First-principles data

r2SCAN+SOC predicts that a neutral Ge-on-Cu antisite (4-fold site) in La2Cu3Ga4Ge (P-4m2) (40-atom cell, from the pure elements) (remark: doubtful: it includes the strain energy of another functional's geometry) has an energy of formation of -0.08 eV.